Computed values

HfO2/SiO2/Si0.75Ge0.25(001) (channel strained to Si), Si atom (bonded to 1 H at 1.50 Å, 2 Si at 2.34 to 2.35 Å and 1 Ge at 2.40 Å; bonded to the added H; 1.5 Å into the Si0.75Ge0.25 from the Si0.75Ge0.25/SiO2 interface at the channel's upper face) at a Si vacancy with added 3 H (charge -1; 3.2 Å into the Si0.75Ge0.25 from the Si0.75Ge0.25/SiO2 interface at the channel's upper face) in a stack | HSE06 ΔSCF (remark: atoms' shifts narrowly missed their lab check; one small model of the interface; the alloy is an ordered stand-in; the frozen core made Si's shifts 12% too large in test molecules) | core-level Si 2p binding-energy shift (relative to the mean line inside the Si0.75Ge0.25 without the defect): -0.57 eV